| Formula | Symmetry | Method | Remark | Formation energy referenced to the P21/m phases of LuHOSe and ScHOSe [meV atom⁻¹] |
|---|---|---|---|---|
| ScLu3H4O4Se4 | Cm | B3PW91 | doubtful: it includes the strain energy of another functional's geometry | 3.935 |
| Sc3LuH4O4Se4 | Cm | AM05 | doubtful: it includes the strain energy of another functional's geometry | 2.897 |